ZnSnSb2 (space group I-42d) / HSE06, corrected for spin-orbit coupling / theoretical band-gap energy 0.24 eV; vs experiment: band gap 0.4 eV (chalcopyrite, 298 K)
Li2O (space group Fm-3m) / r2SCAN+rVV10 / elastic stiffness c33 221 GPa / elastic stiffness c44 65.1 GPa / elastic stiffness c66 65.1 GPa; vs experiment: C44 67 GPa
Na<sub>2</sub>Ti<sub>2</sub>Sb<sub>2</sub>O (space group I4/mmm) / r2SCAN / cohesive energy 4.03 eV per atom
barium magnesium tetrafluoride (BaMgF<sub>4</sub>) (space group Cmc2<sub>1</sub>) / rev-vdW-DF2, Reuss's bound, as under hydrostatic pressure / compression modulus 56 GPa; vs experiment: bulk modulus 60.65 GPa (orthorhombic, 293 K, adiabatic, Hill average of single-crystal constants, ultrasonic pulse)